Formula & Space group & Case & Method & Remark & Result \\
\hline
amorphous In-Zn mixed oxide with a molar In-to-Zn ratio of 1:1 & - & O atom (bonded to 4 In at 2.14 to 2.24 Å), quenched sample no. 2, free of defects & r2SCAN meta-GGA & such values missed their lab check; a learned potential made the glass & ¹⁷O QCC (C_Q) -2.08 MHz; quadrupolar asymmetry parameter η$_Q$ 0.81 \\
gas-phase dissociative electron attachment e⁻ + GaMe(NH2)2 → Ga(NH2)2⁻ + CH3 & - & - & PBE0-D3(BJ)//ωB97X-D3(BJ) & not checked against measurements & thermochemical reaction threshold ΔE(0 K) 1.91 eV \\
3C-SiC & F-43m & Y on Si's site, charge -1, no free-carrier scattering, 1e20 defects/cm³, 300 K, relaxation-time approximation & HSE06 (partly with r²SCAN force constants) + T-matrix and Boltzmann transport & the same calculation in r2SCAN missed its lab check on dopants that give free carriers; the defect's scattering is probably a little low; may not be converged in the phonon mesh; from a small supercell, whose images affect the defect strongly & phonon frequency f_50 at 50% of the accumulated κ$_{ph}$ 2.4 THz; phonon mean-free-path threshold below which 50% of heat conduction occurs 920 nm \\
diamond cubic elemental silicon & - & F$_\text{i}$–F$_\text{i}$ pair, minimum-energy configuration at every charge state & DD-r²SCAN & - & lowest principal elastic dipole moment at charge 0 (positive sign: defect expands the lattice) 1.0 eV; P$_2$ (q = 0), elastic dipole tensor eigenvalue with P$_1$ ≤ P$_2$ ≤ P$_3$ (positive for expansion) 1.6 eV; largest eigenvalue of the defect force-dipole tensor at charge 0 (positive when the defect expands the lattice) 24.3 eV \\
bare W(110) & - & reaction HfCp(NMe2)3 → C11H22HfN3* + H* (by C-H scission; HfCp(NMe2)3 = (cyclopentadienyl)tris(dimethylamido)hafnium) at a full inhibitor layer of butanal (bound by butanal → C4H7O* + ½ H2; 4.0 per nm²), less one molecule per cell,, 1.48 nm² cell, gas at 10 Pa & transition-state theory on rev-vdW-DF2//r²SCAN+rVV10 & not checked against measurements; with estimated vibrations & Arrhenius activation energy at 250 °C, relative to the adsorbed state 0.37 eV; base-10 logarithm of the unimolecular rate constant from the adsorbed state in s⁻¹ at 250 °C 4.6; log10 of the reaction probability per surface collision at 250 °C -7.7 \\
gas-phase ion-pair formation e⁻ + ZnMe(OiPr) → Zn(OiPr)⁻ + CH3⁺ + e⁻ & - & - & PBE0-D3(BJ)//ωB97X-D3(BJ) & not checked against measurements & thermochemical reaction threshold ΔE(0 K) 11.47 eV \\
F on O's site in amorphous In-Ga-Zn oxide (In:Ga:Zn = 2:1:3) & - & at an O site originally bonded to In at 2.05 Å, Zn at 2.16 Å, In at 2.28 Å, In at 2.29 Å & r2SCAN meta-GGA & a learned potential made the glass; not checked against measurements; one site in one model; the ion has left its site, so it's more like an interstitial near a neutral vacancy; in a larger cell the conduction band may take its electrons & trap depth E$_c$ − E$_t$ (+1/-1) -1.48 eV \\
CuAl2 & I4/mcm & Au migration by the vacancy mechanism, on Al's site, paired with a vacancy of Al, rich limits set by the pure elements or spontaneous vacancies, ignoring other compounds & r2SCAN meta-GGA & this method missed its lab check; an upper bound; diffusion in real samples may be far faster & activation energy of diffusion with equilibrium vacancies, Cu-rich 1.38 eV; activation energy of diffusion with equilibrium vacancies, Al-rich 1.62 eV \\
TiN (100), bare & - & reaction [C4H9S]* + Mo(C6H6)2 → [C4H9S]Mo(C6H6)* + C6H6 at a full inhibitor layer of butanethiol (bound by BuSH → C4H9S* + ½ H2; 5.6 per nm²), less one molecule per cell,, cell footprint 1.78 nm², gas pressure set to 10 Pa & transition-state theory on r²SCAN+rVV10 & not checked against measurements; from a constrained structure, not a true saddle; the reference layer relaxed to a lower form; with estimated vibrations & log10 of the pre-exponential factor for the reaction from the adsorbed state in s⁻¹ at 250 °C 12.2; base-10 logarithm of the unimolecular rate constant from the adsorbed state in s⁻¹ at 250 °C -20.5 \\
gas-phase dissociation of the loosely bound BrNO⁻ complex into NO⁻ and Br & - & - & ωB97M-V//ωB97X-D3(BJ) & not checked against measurements & fragmentation energy at 0 K 3.27 eV \\
indium gallium zinc oxide (InGaZnO$_4$) & P2/m, No. 10 & V$_\text{Zn}$–H$_\text{i}$ pair, ordered cation sublattice, most stable configuration taken separately for each charge state & r2SCAN meta-GGA & not checked against measurements & relaxation volume at charge -1, Fermi level at the top of the valence band -3.8 Å^3; defect relaxation volume in charge state -1 at E$_F$ = E$_{CBM}$ -6.9 Å^3; linear strain dependence of the formation energy under in-plane biaxial tension on (001), defect charge -1, Fermi level pinned at the valence band edge -105 meV/%; first derivative of the defect formation energy with respect to tensile strain, [100] uniaxial stress, q = -1, Fermi level pinned at the top of the valence band -28 meV/% \\
(Ga, Ta) co-doped rutile TiO$_2$ with 4 Ga and 4 Ta on Ti sites in 8 formula units & - & lowest-energy arrangement identified, zero stress, space group P-421m & DFT (PBEsol) & not checked against measurements & wavenumber of the lowest-lying optic mode at the Brillouin-zone centre (24-atom cell, no LO–TO splitting) 51 cm⁻¹; highest Γ-point optical phonon frequency (24-atom cell, without LO-TO splitting) 855 cm⁻¹ \\
pyrite-type silicon diphosphide & - & r2SCAN-relaxed structure & r²SCAN + Boltzmann transport with a constant relaxation time & this method missed its lab check on Hall coefficients for a constant mean free path; the mean Hall coefficient's sign depends on the scattering that is assumed & low-field Hall coefficient R$_0$ at T = 295 K -5.48 ×10⁻¹⁰ m³/C \\
bare CoSi2(111), ending in a Si-Co-Si trilayer & - & surface Si atom (bonded to 3 Co and 2 Si, and to Cl of the adsorbate; level with the adsorbate-free surface's top heavy atom) beside reacted SOCl2 (split into OS (on Co and Si) and 2 × Cl (on Co and Si)), coverage 0.91 per nm² & r²SCAN+rVV10 & other products may be lower & minimum Si–Co bond length 2.22 angstrom; length of the longest silicon–cobalt bond 2.35 angstrom; minimum Si–Si bond length 2.58 angstrom; upper end of the Si–Si bond-length range 2.62 angstrom; bond length between surface Si and adsorbate Cl 2.18 angstrom \\
single Mo adatom on the Ta_0.75Cr_0.25 top layer of Ta(110) & - & - & DFT (PBEsol) & the same calculation in r2SCAN+rVV10 missed its lab check on metal adatoms; the added element's arrangement is assumed & adatom binding energy relative to the free atom (negative = bound) -6.493 eV \\
interstitial H in amorphous In-Ga oxide (In:Ga = 1:1) & - & 180-atom sample no. 5 & HISS & a learned potential made the glass; the activation energy is too high, to judge by measurements; the highest saddle's energy is only estimated & activation energy for long-range migration out of the deepest trap site, charge +1 1.61 eV \\